First-principles data

Formula  Case  Functional  Remark  Harmonic wavenumber (intensity-weighted mean) [cm-1]
Q³ α-cristobalite SiO$_{2}$(101) surface (4.9 SiOH nm⁻²)  band of the O-H stretch of weakly hydrogen-bonded OH bonded to Si (the higher in wavenumber of 2 such; 2 modes per cell) at the reacting site before the step O-SiMe3* + SiCl4 → O-SiCl3* + SiMe3Cl (earlier: SiMe3(NMe2) binds at O-H and loses NMe2 as HNMe2), lateral cell size 1.6 nm²  PBEsol  such values missed their lab check in r2SCAN+rVV10  3574